Computed values

Calculations on a slab model of the orthorhombic Pbcn HfO₂ (111) surface (free-standing, 5 cation layers) ((a, b, c) = (4.9, 5.7, 5.2) Å for indexing, 2:1 F-for-O exchange on both faces, 2 O replaced per face per 48 Å² cell) with r²SCAN+rVV10 (remark: not checked against measurements; the k-mesh can miss a band edge) yield a depth of the bulk conduction band minimum below the mean vacuum level of the two faces of 3.81 eV.

Calculations on a free-standing (010) film of 6 cation layers cut from polar orthorhombic (Pca21) ZrO2 (polar axis c, bare) with HSE06 on r²SCAN+rVV10 geometries (remark: not checked against measurements; the k-mesh can miss a band edge) yield a depth of the bulk conduction band minimum below the mean vacuum level of the two faces of 2.91 eV.

Calculations on a free-standing (100) film of 6 cation layers cut from antipolar orthorhombic (Pbca) Hf0.5Zr0.5O2 (indexed on a 10.0 × 5.2 × 5.1 Å cell, Hf and Zr in alternate planes, 2×1 cell, bare) with one-shot HSE06 on r²SCAN+rVV10 orbitals and geometries (remark: not checked against measurements; the k-mesh can miss a band edge) yield a depth of the bulk conduction band minimum below the mean vacuum level of the two faces of 3.56 eV.